Calculated properties

Calculations on a Nb atom occupying a Co lattice site (Nb_Co) in CsCl-type CoSi (space group Pm3̄m, cubic) (substituted fraction x = 1/16) with r²SCAN yield a length of lattice vector a of 2.791 Å, an avg. dopant–NN distance (8 neighbors) of 2.494 Å and an atomic volume change ΔΩ/Ω_0 of 3.140 %.

Calculations on Co₂GaIr₂Ti₂Zn (space group P4̄m2, tetragonal) with r²SCAN yield a length of lattice vector a of 4.236 Å and a length of lattice vector c of 5.969 Å.

Calculations on Te substituting for I in CaI2 (space group R-3m) (1 in 24) with r2SCAN+D3(BJ) yield a length of lattice vector a of 4.500 Å, a length of lattice vector c of 20.89 Å, an avg. dopant–NN distance (3 neighbors) of 3.111 Å and an atomic volume change ΔΩ/Ω_0 of -0.024 %.

With r²SCAN, we obtain for Co₁₆Ga₁₅Ni (space group Fm3̄m, cubic) a length of lattice vector a of 11.35 Å.